As2 Ba1 in P2$_1$/m was studied in PET-OMat-S (machine-learned potential), where its B$_0$ equals 36 GPa.

S1 Sc1 Ti1 in P4/nmm was studied in PBEsol, where its B$_0$ equals 105 GPa.

Within MACE-MPA-0 (machine-learned potential), BaSr3Sn4O12 in P4/mmm is found to have a B$_0$ of 137 GPa.

Si5 Sn1 in P3m1 was studied in LDA, where its B$_0$ equals 83 GPa.

Within PBEsol, As1 Mo1 P1 in C2/m is found to have a B$_0$ of 169 GPa.

Ge4 Si2 Ta3 in C222 was studied in PBEsol, where its B$_0$ equals 176 GPa.

MgPbSn4Se3S3 in P2/m was studied in MACE-MPA-0 (machine-learned potential), where its B$_0$ equals 43 GPa.

Within PBEsol, Hf2 S2 Se4 Zr1 in Cm is found to have a B$_0$ of 45 GPa.

Cs4 H4 Pd1 Pt1 in Cmmm was studied in PBEsol, where its B$_0$ equals 15 GPa.

Within PBEsol, Fe1 Rh1 Ta1 in P6$_3$/mmc is found to have a B$_0$ of 273 GPa.

Cd1 S2 Se2 Zn3 in Amm2 was studied in LDA, where its B$_0$ equals 73 GPa.

Within EAM (force field), Fe1 Ni5 in Cmmm is found to have a B$_0$ of 167 GPa.

O6 P2 Sr1 in P$\bar{3}$1m was studied in PBEsol, where its B$_0$ equals 152 GPa.

Co1 Fe3 Ni2 in Pmmm was studied in PET-OMat-S (machine-learned potential), where its B$_0$ equals 157 GPa.

Al2 Ga1 N5 Sc2 in I$\bar{4}$m2 was studied in PET-OMAD-S+D3(BJ) (machine-learned potential), where its B$_0$ equals 175 GPa.

Within AM05, Ge1 Sr2 in Fm$\bar{3}$m is found to have a B$_0$ of 29 GPa.

Within r²SCAN, Al1 In1 Te3 in R3c is found to have a B$_0$ of 52 GPa.

Lu2 Pd1 Pt1 in Fm$\bar{3}$m was studied in PBEsol, where its B$_0$ equals 125 GPa.

Cu1 Ga1 Hg2 Se4 in I$\bar{4}$ was studied in PBEsol, where its B$_0$ equals 60 GPa.

Within HSE06, Cu2 Ni3 Y1 in P6/mmm is found to have a B$_0$ of 136 GPa.

BaMgZrSe4 in P4/nbm was studied in PET-OMAD-S+D3(BJ) (machine-learned potential), where its B$_0$ equals 29 GPa.

Within HSE06, C3 Cr1 Si1 Ti1 in P3m1 is found to have a B$_0$ of 189 GPa.

Within PBEsol, La1 O2 Rb1 in R3m is found to have a B$_0$ of 67 GPa.

Within rVV10, Pt2 S3 Te1 in P3m1 is found to have a B$_0$ of 52 GPa.